{"formula": "Eu₂Au₄AgSn₃", "sg": "P4̄m2, No. 115", "xc": "PBEsol", "remark": "doubtful", "density of states N(E) averaged over approximately E_F ± 0.2 eV [states/eV per atom]": 1.141}
{"formula": "TiNAt", "sg": "Pmmn, No. 59", "xc": "HSE06+D3(BJ)", "formation energy from the elements [eV atom⁻¹]": -1.36}
{"formula": "Cs₄RbKSb₂", "sg": "P6̄m2, No. 187", "xc": "PET-MAD-S 1.6 (machine-learned potential)", "bulk modulus K [GPa]": 10}
{"formula": "Ca₄BiTe₂Br", "sg": "P2, No. 3", "xc": "r2SCAN", "calculated band gap [eV]": 1.30}
{"formula": "SrCuGe₃", "sg": "I4mm, No. 107", "xc": "PBEsol", "cell volume per atom [Å³/atom]": 19.5}
{"formula": "Hf₂Ti₂Cu₃", "sg": "P3m1, No. 156", "xc": "r²SCAN+SOC", "density of states N(E) averaged over approximately E_F ± 0.2 eV [states/eV per atom]": 1.173}
{"formula": "In3Al2GaN5Sb", "sg": "Cm", "xc": "PET-OMat-S (machine-learned potential)", "bulk modulus K [GPa]": 68}
{"formula": "Ba₂ZnSeO₆", "sg": "Fm3̄m, No. 225", "xc": "LDA", "cell volume per atom [Å³/atom]": 12.5}
{"formula": "Pb₃CdSe₄", "sg": "Amm2, No. 38", "case": "at a pressure of 2 GPa", "xc": "M08-SO", "strong-absorption edge at α = 10 × 10⁴ cm⁻¹ [eV]": 3.526, "reflectivity at 589 nm [%]": 30.04, "refractive index at 589 nm": 3.425, "refractive index at 193 nm": 1.796, "extinction coefficient at 193 nm": 3.066}
{"formula": "Nb", "sg": "Im-3m", "case": "-1% uniaxial strain along [001]", "xc": "GFN1-xTB (tight binding)", "energy difference ΔE with respect to the unstrained lattice [meV atom⁻¹]": 0.332, "uniaxial stress (tension positive) [GPa]": -0.805}
{"formula": "Hg₄SSeTe₂", "sg": "C2/m, No. 12", "xc": "LAK", "density of states N(E) averaged over approximately E_F ± 0.2 eV [states/eV per atom]": 0.531}
{"formula": "HfZrVSe₆", "sg": "R3, No. 146", "xc": "SCAN+rVV10", "magnetic moment [μB per atom]": 0.13}
{"formula": "CoPtNi6Si8", "sg": "Pm", "xc": "LDA", "density of states N(E) averaged over approximately E_F ± 0.4 eV [states/eV per atom]": 0.283}
{"formula": "TiRhCoGa", "sg": "F4̄3m, No. 216", "xc": "PBEsol+DMFT", "maximum dynamically screened moment of a d shell in the paramagnetic state [μ_B]": 0.534, "max. instantaneous d moment [μ_B]": 1.548, "quasiparticle mass renormalization": 1.711}
{"formula": "MnMgGe", "sg": "I4mm", "xc": "r2SCAN", "magnetic moment [μB per atom]": 0.99}
{"formula": "Nb₂WMo₄", "sg": "Fmm2, No. 42", "case": "at a pressure of 4 GPa", "xc": "MS-PBEl", "density of states N(E) averaged over approximately E_F ± 0.2 eV [states/eV per atom]": 0.530}
{"formula": "NiPdIn₂", "sg": "Pmm2, No. 25", "case": "(001) plane strained biaxially by -0.5%", "xc": "HSE06", "calculated band gap [eV]": 0.00}
{"formula": "AgSbSe", "sg": "Pnma, No. 62", "case": "ε_[001] = +1.6%, uniaxial", "xc": "HSE06", "a-axis length [Å]": 12.85, "lattice constant b [Å]": 4.298, "c [Å]": 6.480, "crystal density [g cm⁻³]": 5.727, "⟨d_NN⟩ [Å]": 2.588, "shortest Sb–X distance (X in the first shell) [Å]": 2.552}
{"formula": "La₃Pd₂", "sg": "I4/mmm, No. 139", "xc": "HSE06", "remark": "doubtful: it relaxed to a cell whose proportions differ from the given one's by over 8%", "calculated band gap [eV]": 0.00}
{"formula": "Sn₂BO₃Br", "sg": "P321, No. 150", "case": "fixed Pb₂BO₃Br cell", "xc": "r2SCAN", "isotropic shear modulus μ (Hill approximation) [GPa]": 13.51, "polycrystalline Young's modulus (Hill) [GPa]": 34.76, "elastic stiffness coefficient c11 [GPa]": 66.15, "elastic stiffness coefficient c12 [GPa]": 37.21, "elastic stiffness coefficient c13 [GPa]": 8.90}
{"formula": "Lu₂Ni₄InSi₃", "sg": "P4̄m2, No. 115", "case": "fixed La₂Ni₄InSi₃ cell", "xc": "r2SCAN", "reflectivity at 589 nm [%]": 50.13, "refractive index at 589 nm": 2.480, "extinction coefficient at 589 nm": 2.790, "refractive index at 193 nm": 1.456, "extinction coefficient at 193 nm": 2.195}
{"formula": "Hf3SiC", "sg": "Cmcm", "case": "-2.4% biaxial strain in the (001) plane", "xc": "PBEsol", "cell volume per atom [Å³/atom]": 15.6}
{"formula": "Sr₂Bi₂O₇", "sg": "C2/m, No. 12", "case": "fixed Sr₂V₂O₇ cell", "xc": "HSE06", "calculated lowest direct band-gap energy E_dir [eV]": 2.501, "reciprocal of the direction-averaged inverse hole effective mass [m_0]": 0.851}
{"formula": "SnNS₃", "sg": "R3̄, No. 148", "case": "-3.6% strain along [112̄0], no Poisson relaxation", "xc": "rev-vdW-DF2", "density of states N(E) averaged over approximately E_F ± 0.2 eV [states/eV per atom]": 0.230, "energy difference ΔE with respect to the unstrained lattice [meV atom⁻¹]": 4.685, "uniaxial stress (tension positive) [GPa]": -2.077}